Simulation summary

AsCl$_{3}$-adsorbed α-cristobalite SiO$_{2}$ (101) surface, 4.9 single silanol groups/nm², molecular adsorption, coverage 0.61 nm⁻² by rev-vdW-DF2//r2SCAN+rVV10 (remark: the same calculation in r2SCAN+rVV10 missed its lab check) => adsorption energy (negative if bound) -0.51 eV
BuPO3H2 adsorbed on Si(100)-(2×1), with one OH and one H on each dimer, and every OH on the same side of the row, coverage 0.42 per nm², intact by ωB97M-V//r2SCAN+rVV10 (remark: not checked against measurements) => adsorption energy (negative if bound) -1.19 eV
W(CO)$_{6}$ over Ru(0001) partly covered by a (2×2) O adlayer of one-quarter monolayer in hcp threefold hollows, molecular adsorption, coverage 0.99 nm⁻² by r2SCAN+rVV10 (remark: not checked against measurements; at best metastable, as a reacted form is lower in r2SCAN+rVV10) => adsorption energy (negative if bound) -3.01 eV
BuPO3H2 adsorbed on hydroxylated α-Al2O3(0001), with 15.3 bridging OH per nm², coverage 0.73 per nm², intact by HSE06-D3//r2SCAN+rVV10 (remark: not checked against measurements) => adsorption energy (negative if bound) -1.61 eV
Ti(OiPr)4 adsorbed on hydroxylated monoclinic HfO2(-111), with 2.3 terminal OH and 2.3 bridging OH per nm², molecular adsorption, coverage 0.57 nm⁻² by HSE06-D3//r2SCAN+rVV10 (remark: not checked against measurements) => adsorption energy (negative if bound) -3.44 eV
MoCl$_{5}$ adsorbate on NH$_{2}$/NH-terminated β-Si$_{3}$N$_{4}$(0001) (6.0 NH$_{2}$ nm⁻², 6.0 NH nm⁻²), molecular adsorption, coverage 0.67 nm⁻² by r2SCAN+rVV10 in VASP (remark: not checked against measurements; the gap nearly closes, so it's sensitive to the cell and method) => adsorption energy (negative if bound) -1.52 eV
octafluorocyclobutane adsorbed on hydroxylated monoclinic ZrO2(-111), with 4.5 bridging OH per nm², molecular adsorption, coverage 0.75 nm⁻² by ωB97M-V//r2SCAN+rVV10 (remark: not checked against measurements) => adsorption energy (negative if bound) -0.64 eV